Calculated properties

DFT (r2SCAN) predicts that tetragonal Ti₅Pt₄Au (No. 123) has a free-carrier plasma frequency of 4.66 eV, a vF,rms of 4.52 ×10⁵ m/s, a ρ·λ of 10.8 ×10⁻¹⁶ Ω m², a lowest Drude plasma frequency of 4.02 eV, a plasma frequency along the direction where it is highest of 4.94 eV and a ρ0λ along the best axis of 9.52 ×10⁻¹⁶ Ω m². DFT (r2SCAN) gives orthorhombic Sr₃Ca₄ (No. 71) a free-carrier plasma frequency of 3.20 eV, a vF,rms of 4.26 ×10⁵ m/s, a ρ·λ of 22.4 ×10⁻¹⁶ Ω m², a lowest Drude plasma frequency of 2.99 eV, a plasma frequency along the direction where it is highest of 3.32 eV and a ρ0λ along the best axis of 21.3 ×10⁻¹⁶ Ω m². DFT (r2SCAN) predicts that tetragonal Au₇GaSn₂Sb₂ (No. 139) has a free-carrier plasma frequency of 6.20 eV, a vF,rms of 9.24 ×10⁵ m/s, a ρ·λ of 12.4 ×10⁻¹⁶ Ω m², a lowest Drude plasma frequency of 3.45 eV, a plasma frequency along the direction where it is highest of 7.19 eV and a ρ0λ along the best axis of 9.47 ×10⁻¹⁶ Ω m². DFT (r2SCAN) predicts that monoclinic TiV₆Mo₂ (No. 12) has a free-carrier plasma frequency of 4.05 eV, a vF,rms of 2.72 ×10⁵ m/s, a ρ·λ of 8.76 ×10⁻¹⁶ Ω m², a lowest Drude plasma frequency of 2.86 eV, a plasma frequency along the direction where it is highest of 5.57 eV and a ρ0λ along the best axis of 4.78 ×10⁻¹⁶ Ω m². DFT (r2SCAN) predicts that MgZr2Ni (P4mm) has a free-carrier plasma frequency of 4.05 eV, a vF,rms of 4.21 ×10⁵ m/s, a ρ·λ of 13.7 ×10⁻¹⁶ Ω m², a lowest Drude plasma frequency of 3.66 eV, a plasma frequency along the direction where it is highest of 4.24 eV and a ρ0λ along the best axis of 12.6 ×10⁻¹⁶ Ω m². r2SCAN+rVV10 predicts that CrIrTe4 (C2/m) has a free-carrier plasma frequency of 3.07 eV, a vF,rms of 4.15 ×10⁵ m/s, a ρ·λ of 23.5 ×10⁻¹⁶ Ω m², a lowest Drude plasma frequency of 1.99 eV, a plasma frequency along the direction where it is highest of 3.86 eV and a ρ0λ along the best axis of 15.0 ×10⁻¹⁶ Ω m². DFT (r2SCAN) gives tetragonal IrPd₁₂Pt₃ (No. 123) a free-carrier plasma frequency of 5.09 eV, a vF,rms of 3.09 ×10⁵ m/s, a ρ·λ of 7.24 ×10⁻¹⁶ Ω m², a lowest Drude plasma frequency of 4.53 eV, a plasma frequency along the direction where it is highest of 5.36 eV and a ρ0λ along the best axis of 6.51 ×10⁻¹⁶ Ω m². DFT (r2SCAN) gives tetragonal Fe₂Ni₉Zn (No. 123) a free-carrier plasma frequency of 5.61 eV, a vF,rms of 5.33 ×10⁵ m/s, a ρ·λ of 10.4 ×10⁻¹⁶ Ω m², a lowest Drude plasma frequency of 5.54 eV, a plasma frequency along the direction where it is highest of 5.65 eV and a ρ0λ along the best axis of 10.0 ×10⁻¹⁶ Ω m². DFT (r2SCAN) predicts that hexagonal Ba₂CaZn₆ (No. 191) has a free-carrier plasma frequency of 4.51 eV, a vF,rms of 5.56 ×10⁵ m/s, a ρ·λ of 15.1 ×10⁻¹⁶ Ω m², a lowest Drude plasma frequency of 4.38 eV, a plasma frequency along the direction where it is highest of 4.74 eV and a ρ0λ along the best axis of 11.6 ×10⁻¹⁶ Ω m². r2SCAN+rVV10 predicts that Tm5Sb3 (Pnma) has a free-carrier plasma frequency of 1.44 eV, a vF,rms of 1.83 ×10⁵ m/s, a ρ·λ of 47.1 ×10⁻¹⁶ Ω m², a lowest Drude plasma frequency of 1.34 eV, a plasma frequency along the direction where it is highest of 1.48 eV and a ρ0λ along the best axis of 41.9 ×10⁻¹⁶ Ω m². DFT (r2SCAN) predicts that cubic HfMnCu₄ (No. 216) has a free-carrier plasma frequency of 4.41 eV, a vF,rms of 3.96 ×10⁵ m/s, a ρ·λ of 10.6 ×10⁻¹⁶ Ω m² and a current spin polarisation P of 5 %. r2SCAN+U predicts that orthorhombic Ni₂PdNpO₈ (No. 65) has a free-carrier plasma frequency of 1.32 eV, a vF,rms of 2.14 ×10⁵ m/s, a ρ·λ of 66.8 ×10⁻¹⁶ Ω m², a lowest Drude plasma frequency of 1.01 eV, a plasma frequency along the direction where it is highest of 1.52 eV and a ρ0λ along the best axis of 48.6 ×10⁻¹⁶ Ω m².